DFT results

Task: estimate the r2SCAN result for NiSi₃ (P2₁/m, no. 11).
Answer: volume-specific absorption cross-section σ_abs/V of a small sphere in H₂O (400–700 nm) 9.3 μm²/μm³ and volume-specific absorption cross-section σ_abs/V of a small sphere in H₂O (700–1350 nm) 4.3 μm²/μm³

Q: What does r2SCAN give for MnV₆Si (Pm3̄, no. 200)?
A: The volume-specific absorption cross-section σ_abs/V of a small sphere in H₂O (400–700 nm) is 11 μm²/μm³ and the volume-specific absorption cross-section σ_abs/V of a small sphere in H₂O (700–1350 nm) is 2.7 μm²/μm³.

Q: What does r2SCAN give for NbZr₂Mg (P4/mmm, no. 123)?
A: The volume-specific absorption cross-section σ_abs/V of a small sphere in H₂O (400–700 nm) is 14 μm²/μm³ and the volume-specific absorption cross-section σ_abs/V of a small sphere in H₂O (700–1350 nm) is 6.0 μm²/μm³.

Q: What does r2SCAN give for Cu₅Pd₇Y (Imm2, no. 44)?
A: The volume-specific absorption cross-section σ_abs/V of a small sphere in H₂O (400–700 nm) is 15 μm²/μm³ and the volume-specific absorption cross-section σ_abs/V of a small sphere in H₂O (700–1350 nm) is 5.5 μm²/μm³.

Q: What does r2SCAN give for Al₅Ru₆Cr (Cmmm, no. 65)?
A: The volume-specific absorption cross-section σ_abs/V of a small sphere in H₂O (400–700 nm) is 14 μm²/μm³ and the volume-specific absorption cross-section σ_abs/V of a small sphere in H₂O (700–1350 nm) is 4.6 μm²/μm³.

Task: estimate the r2SCAN result for Ga₂Mn₂YC (P4/mmm, no. 123).
Answer: volume-specific absorption cross-section σ_abs/V of a small sphere in H₂O (400–700 nm) 15 μm²/μm³ and volume-specific absorption cross-section σ_abs/V of a small sphere in H₂O (700–1350 nm) 4.7 μm²/μm³

Task: estimate the r2SCAN result for Ni₂Mg₃Ge (Fd3̄m, no. 227).
Answer: volume-specific absorption cross-section σ_abs/V of a small sphere in H₂O (400–700 nm) 14 μm²/μm³ and volume-specific absorption cross-section σ_abs/V of a small sphere in H₂O (700–1350 nm) 3.9 μm²/μm³

Task: estimate the r2SCAN+rVV10 result for Y8Si3Te4S (R-3m).
Answer: volume-specific absorption cross-section σ_abs/V of a small sphere in H₂O (400–700 nm) 15 μm²/μm³ and volume-specific absorption cross-section σ_abs/V of a small sphere in H₂O (700–1350 nm) 6.2 μm²/μm³

Q: What does r2SCAN+rVV10 give for ordered Sc₂BiSb₀.₅As₀.₅ (P2/m, no. 10)?
A: The volume-specific absorption cross-section σ_abs/V of a small sphere in H₂O (400–700 nm) is 11 μm²/μm³ and the volume-specific absorption cross-section σ_abs/V of a small sphere in H₂O (700–1350 nm) is 4.9 μm²/μm³.

Task: estimate the r2SCAN result for SnPd₂Sc₂ (R3̄m, no. 166).
Answer: volume-specific absorption cross-section σ_abs/V of a small sphere in H₂O (400–700 nm) 14 μm²/μm³ and volume-specific absorption cross-section σ_abs/V of a small sphere in H₂O (700–1350 nm) 4.4 μm²/μm³

Q: What does r2SCAN give for ZnReTi₂ (P4/mmm, no. 123)?
A: The volume-specific absorption cross-section σ_abs/V of a small sphere in H₂O (400–700 nm) is 8.2 μm²/μm³ and the volume-specific absorption cross-section σ_abs/V of a small sphere in H₂O (700–1350 nm) is 4.5 μm²/μm³.

Task: estimate the r2SCAN result for FeNi3Al4 (P4/mmm).
Answer: volume-specific absorption cross-section σ_abs/V of a small sphere in H₂O (400–700 nm) 21 μm²/μm³ and volume-specific absorption cross-section σ_abs/V of a small sphere in H₂O (700–1350 nm) 6.8 μm²/μm³